Simulation summary

- cubic YMn7O12 (space group Im-3, cubic): r2SCAN+U calculated E_gap 0.00 eV
- Cu2ZnSiSeS3 (space group Pmn21, orthorhombic), random substitutional alloy: HSE06 calculated E_gap 2.40 eV
- Ca0.125La0.875VO3 (space group Pnma), random alloy: HSE06 calculated E_gap 1.64 eV
- Mg0.5Zn0.5SiP2 (space group I-42d), random alloy: HSE06 calculated E_gap 2.01 eV
- triclinic CsTaH2Cl8 (space group P-1, triclinic): r2SCAN+rVV10 calculated E_gap 3.10 eV
- orthorhombic Ba5Mg2 (space group Ibam, orthorhombic): r2SCAN calculated E_gap 0.00 eV
- MgS0.111Se0.889 (space group F-43m, cubic), random substitutional alloy: HSE06 calculated E_gap 3.71 eV
- Zn0.5Mg0.5SiAs2 (space group I-42d, tetragonal), random substitutional alloy: HSE06 calculated E_gap 1.81 eV
- GdTi0.25Al0.75O3 (space group Pnma), random alloy: HSE06 calculated E_gap 2.48 eV
- Mo0.625W0.375O3 (space group P21/c), random alloy: HSE06 calculated E_gap 2.81 eV
- Y2.333Gd0.667GaO6 (space group Cmc21, orthorhombic), random substitutional alloy: HSE06 calculated E_gap 5.40 eV
- AgInSe0.2Te1.8 (space group I-42d, tetragonal), random substitutional alloy: HSE06 calculated E_gap 0.95 eV
- As1.5Ni0.5Se3 (space group P21/c), random alloy: HSE06 (remark: The cell didn't keep the structure that is given, since its atoms moved up to 0.9 Å from their sites, so its values are those of a distorted form) calculated E_gap 0.58 eV
- Zn0.25Mg0.75SiP2 (space group I-42d, tetragonal), random substitutional alloy: HSE06 calculated E_gap 2.01 eV
- MgSi0.625Ge0.375As2 (space group I-42d, tetragonal), random substitutional alloy: HSE06 calculated E_gap 1.84 eV
- CdS0.636Se0.364 (space group P63mc), random alloy: HSE06 calculated E_gap 1.95 eV
- rhombohedral Na2PtBr6 (space group R-3, rhombohedral): r2SCAN+rVV10 calculated E_gap 1.91 eV
- triclinic Nb(HPO3)2 (space group P-1, triclinic): r2SCAN+rVV10 calculated E_gap 0.57 eV
- Mg0.754Ca0.246O (space group Fm-3m, cubic), random substitutional alloy: HSE06 calculated E_gap 6.00 eV
- Ca1.5Sr0.5CuO3 (space group Immm, orthorhombic), random substitutional alloy: HSE06 calculated E_gap 3.24 eV
- CuSn2As3 (space group Cc): r2SCAN+rVV10 calculated E_gap 0.00 eV
- Ge0.107Sn0.893S (space group Pnma), random alloy: HSE06 calculated E_gap 1.24 eV
- Ag0.5Cu1.5CdSiS4 (space group Pmn21), random alloy: HSE06 calculated E_gap 2.26 eV
- CaAlGa3O7 (space group C2/c, monoclinic), random substitutional alloy: HSE06 calculated E_gap 4.76 eV